r²SCAN run on Hf2CrSi2 (C2/m) finished: energy above hull = 50 meV/atom
r²SCAN run on AgIn5 (P4/mmm) finished: energy above hull = 47 meV/atom